At the one-shot HSE06 on r2SCAN+rVV10 orbitals and geometries level, a free-standing (011) film of 8 cation layers cut from polar orthorhombic (Pca21) HfO2 (polar axis c, with 2 × (O replaced by 2 F) on each face per 37 Å² cell) (remark: not checked against measurements; includes the effect of the field from its faces' net charge; rough, as the bare film leaves this phase) shows an energy change from the bare film (per O replaced by 2 F, taking up HF and giving off H2O, negative if favorable) of -1.850 eV.